* Cu substituting for Ni at the coincidence interface of NiAl(110) with Si-terminated 3C-SiC(111), most stable site, one solute atom per 1.16 nm², matched at 10:14 surface cells, rotated by 10.9°, SiC strained by 1.4% and -0.6%: r2SCAN (remark: an idealized interface, with no sites tried inside the SiC) Voronoi polyhedral volume of the Cu solute atom 13.6 Å^3